Calculated properties

[GGA-PBEsol] Ga₄PN₃ (space group P4̄3m), +1% (111) biaxial strain: strain energy = 2.479 meV per atom, mean in-plane stress (negative in compression) = 3.102 GPa
[MACE-MPA-0 (machine-learned potential)] MnSnSe3 (space group R3), -2% uniaxial strain along [0001]: strain energy = 1.422 meV per atom, stress along the uniaxial loading direction (positive for tension) = -0.907 GPa
[PET-OMat-S (machine-learned potential)] TaVO₄ (space group Cmmm), at a pressure of 15 GPa: average volume per atom = 10.8 Å3/atom
[WC] PtNiGe2 (space group Pmc21), -0.8% biaxial strain in the (001) plane: calculated band-gap energy = 0.00 eV